{"compound": "Rb2PaI2Br4", "space_group": "I4/mmm", "method": "r2SCAN+rVV10", "average Bader charge of Rb [e]": 0.88, "average Bader charge of Pa [e]": 2.22, "average Bader charge of I [e]": -0.64, "average Bader charge of Br [e]": -0.67}
{"compound": "Mg2In8Sn", "space_group": "C2/m", "method": "r2SCAN meta-GGA", "average Bader charge of Mg [e]": 1.45, "average Bader charge of In [e]": -0.33, "average Bader charge of Sn [e]": -0.25}
{"compound": "AgZn3InS5", "space_group": "P1", "method": "r2SCAN meta-GGA", "average Bader charge of Ag [e]": 0.42, "average Bader charge of Zn [e]": 0.97, "average Bader charge of In [e]": 1.36, "average Bader charge of S [e]": -0.94}
{"compound": "LaFeIrGe2", "space_group": "I-4m2", "method": "r2SCAN meta-GGA", "average Bader charge of La [e]": 1.55, "average Bader charge of Fe [e]": 0.39, "average Bader charge of Ir [e]": -1.14, "average Bader charge of Ge [e]": -0.40}
{"compound": "Ba2Au4SnSb3", "space_group": "P-4m2", "method": "r2SCAN+rVV10", "average Bader charge of Ba [e]": 1.33, "average Bader charge of Au [e]": -0.79, "average Bader charge of Sn [e]": 0.33, "average Bader charge of Sb [e]": 0.05}
{"compound": "KTlIn2Br4", "space_group": "P2/m", "method": "r2SCAN+rVV10", "average Bader charge of K [e]": 0.84, "average Bader charge of Tl [e]": 0.66, "average Bader charge of In [e]": 0.72, "average Bader charge of Br [e]": -0.73}
{"compound": "YAg4Zn2", "space_group": "I4/mmm", "method": "r2SCAN meta-GGA", "average Bader charge of Y [e]": 1.73, "average Bader charge of Ag [e]": -0.52, "average Bader charge of Zn [e]": 0.18}
{"compound": "Y2Pd6Ge", "space_group": "P-3m1", "method": "r2SCAN meta-GGA", "average Bader charge of Y [e]": 1.81, "average Bader charge of Pd [e]": -0.66, "average Bader charge of Ge [e]": 0.31}
{"compound": "CaSc2In2", "space_group": "P4/mbm", "method": "r2SCAN meta-GGA", "average Bader charge of Ca [e]": 1.25, "average Bader charge of Sc [e]": 1.23, "average Bader charge of In [e]": -1.86}
{"compound": "C16H16BrNO3", "space_group": "P-1", "method": "r2SCAN+rVV10", "average Bader charge of C [e]": 0.24, "average Bader charge of H [e]": 0.06, "average Bader charge of O [e]": -1.16, "average Bader charge of N [e]": -1.30, "average Bader charge of Br [e]": -0.11}
{"compound": "Cu2Ga2TeSe3", "space_group": "C2", "method": "r2SCAN meta-GGA", "average Bader charge of Cu [e]": 0.37, "average Bader charge of Ga [e]": 0.96, "average Bader charge of Te [e]": -0.44, "average Bader charge of Se [e]": -0.74}
{"compound": "Sm5Ir2", "space_group": "C2/c", "method": "r2SCAN meta-GGA", "average Bader charge of Sm [e]": 1.03, "average Bader charge of Ir [e]": -2.58}